Calculated properties

| Compound | System | Method | Remark | Result |
|---|---|---|---|---|
| interstitial O near the interface of HfSiO4 on Si(001) | 0.5 Å into the Si from interface 2, the lower (001) face of Si against HfSiO4, bonded to 3 Si at charge +2, bonded to 2 Si at charge -2 | HSE06 hybrid DFT | one site in one model; a metastable level; not converged with the cell's size; its depth differs with its charge; this method missed its lab check | transition level above valence band of Si (+2/+1) 0.23 eV; transition level below conduction band of Si (+2/+1) 0.90 eV; transition level above valence band of amorphous HfSiO4 (+2/+1) 3.56 eV; transition level below conduction band of amorphous HfSiO4 (+2/+1) 2.34 eV |
| interstitial H near the interface of SiO2 on Si(001) | 0.6 Å into the amorphous SiO2 from interface 1, bonded to 2 Si at charge +1, bonded to 1 Si at charge -1 | HSE06 hybrid DFT | one site in one model; its depth differs with its charge; this method missed its lab check | transition level above valence band of Si (+1/-1) 0.86 eV; transition level below conduction band of Si (+1/-1) 0.27 eV; transition level above valence band of amorphous SiO2 (+1/-1) 4.47 eV; transition level below conduction band of amorphous SiO2 (+1/-1) 3.00 eV |
| P replacing one Si atom near the interface of the Si₃N₄/Si(001) stack after H addition | 9.3 Å deep in Si, measured from interface 1 | r2SCAN meta-GGA | one site in one model; one charge is only metastable; the passivant doesn't stay bonded at the defect; the same calculation in HSE06 missed its lab check | transition level above valence band of Si (+2/+1) -0.01 eV |
| interstitial H near the interface of Si2N2O on Si(001) | 0.8 Å into the amorphous Si2N2O from interface 1, bonded to 1 Si at charge +1, bonded to 1 Si at charge -1 | TASK | one site in one model; includes a wider rearrangement of the stack; the same calculation in HSE06 missed its lab check | transition level above valence band of Si (+1/0) 0.47 eV; transition level above valence band of Si (0/-1) 0.62 eV |
| an O vacancy near the interface of Hf0.5Zr0.5O2/SiO2 on Si(001) | 3.6 Å into the amorphous Hf0.5Zr0.5O2 from interface 2, the first interface of SiO2 with Hf0.5Zr0.5O2, at a site bonded to 1 Hf + 3 Zr | HSE06 hybrid DFT | one site in one model; a metastable level; a nearby site is lower; a lower state of another sort isn't counted; this method missed its lab check | transition level above valence band of Si (+1/0) 0.67 eV; transition level below conduction band of Si (+1/0) 0.45 eV; transition level above valence band of amorphous SiO2 (+1/0) 4.15 eV; transition level below conduction band of amorphous SiO2 (+1/0) 3.32 eV; transition level above valence band of amorphous Hf0.5Zr0.5O2 (+1/0) 3.83 eV; transition level below conduction band of amorphous Hf0.5Zr0.5O2 (+1/0) 1.48 eV |
| a regular Si-Si bond with added H and OH near the interface of Si4O5N2 on Si(001) | 0.1 Å into the amorphous Si4O5N2 from interface 2 | HSE06 hybrid DFT | one site in one model; one charge is only metastable; a lower structure may be missing; its depth differs with its charge; this method missed its lab check | transition level above valence band of Si (+2/0) -0.34 eV; transition level above valence band of Si (+1/0) -0.76 eV |
| O vacancy near the interface of ZrO₂ on SiO₂ on Si(001) | 2.7 Å on the a-SiO₂ side of interface 3, the second one between SiO₂ and ZrO₂, at a site bonded to 1 Si + 1 Zr | r2SCAN meta-GGA | one site in one model; includes a wider rearrangement of the stack; the same calculation in HSE06 missed its lab check | transition level above valence band of Si (+2/+1) 0.02 eV |
| O vacancy close to the Si(001)/HfO₂ interface | 6.5 Å into amorphous HfO₂ from interface 1, the upper Si(001) face against HfO₂ | HSE06 hybrid DFT | one site in one model; one charge is only metastable; this method missed its lab check | transition level above valence band of Si (+1/0) 1.37 eV |
| interstitial hydrogen near the Al₂O₃/Si(001) heterointerface | 0.8 Å on the a-Al₂O₃ side of interface 2, the lower (001) face of Si, +1 state bonded to 1 O, -1 state bonded to 1 Si | HISS | one site in one model; one charge is only metastable; the defect moves or rebonds away from this site; the same calculation in HSE06 missed its lab check | transition level above valence band of Si (+1/0) 1.49 eV |